DFT results

Task: estimate the HSE06 result for IrGa4Al in I4/mcm.
Answer: lowest zone-center optical phonon frequency (negative if imaginary) 70.72 cm^-1